Computed values

r²SCAN+rVV10 gives a surface F atom (bonded to Si; level with the surface's top heavy atom; one of 9 alike) of β-Si3N4(0001) with 6.0 F and 6.0 NH per nm² a d_F-Si of 1.59 Å. r²SCAN+rVV10 predicts that an F atom (bonded to Si of the surface; one of 2 alike) of reacted XeF2 (split into Xe (with no bond to the surface) and 2 × F (on Si)) on adsorbate-free CoSi2(111) cut to expose an intact Si-Co-Si sandwich layer (surface concentration Γ = 0.91 nm⁻²) (remark: other products may be lower) has a distance from adsorbate F to the bonded surface Si atom of 1.61 Å and a perpendicular height above the outermost heavy atom of the adsorbate-free substrate of 1.5 Å. RPBE at r²SCAN's lattice gives the (Va_{O} + F_{O}) complex in hafnon (HfSiO4) (C1-symmetric defect with net charge +1) a length of the defect's F-Si bond of 1.806 Å. r²SCAN+rVV10 predicts that an F atom (bonded to Si) of intact adsorbed SiF4 on clean W(110) (surface concentration Γ = 0.88 nm⁻²) (remark: partly dissociated, with a bond stretched by over 18%; at best metastable, as a reacted form is lower) has a d_F-Si of 1.58 Å and a perpendicular height above the outermost heavy atom of the adsorbate-free substrate of 3.7 Å. r2SCAN gives Pt on Si's site next to interstitial F in diamond cubic Si (space group Fd-3m) (charge -1, C1 but nearly Cs symmetry) (remark: further local modes may be missing) a F–Si bond length at the defect (64-site supercell, single k-point) of 1.639 Å and a net integrated spin magnetization of 0 Bohr magnetons. r2SCAN gives the (F_{i} + S_{O}) complex in alpha-quartz SiO2 (space group P3221, #154) (C1-symmetric defect with net charge 0) a length of the defect's F-Si bond of 1.599 Å and a net integrated spin magnetization of 1 Bohr magnetons. r²SCAN+rVV10 predicts that an F atom (bonded to Si; accepting an H bond from O; one of 2 alike) of intact adsorbed SiF4 on amorphous HfO2 surface with OH at an areal density of 6.7 nm⁻² (surface concentration Γ = 0.84 nm⁻²) (remark: one small patch, and a learned potential made the glass) has a d_F-Si of 1.66 Å, a d(H···A) of the H-bond accepted from O of 1.87 Å and a perpendicular height above the outermost heavy atom of the adsorbate-free substrate of 0.1 Å. r2SCAN predicts that the (Ti_{Si} + F_{C}) complex in 4H-SiC (space group P63mc, #186) (polytype 4H, defect charge -1, local symmetry C1) has a length of the defect's F-Si bond of 1.604 Å and a net integrated spin magnetization of 0 Bohr magnetons. r²SCAN+rVV10 predicts that an F atom (bonded to Si; one of 2 alike) of intact adsorbed SiF2 on bare RuAl(110) surface (surface concentration Γ = 1.00 nm⁻²) has a d_F-Si of 1.61 Å and a perpendicular height above the outermost heavy atom of the adsorbate-free substrate of 2.9 Å.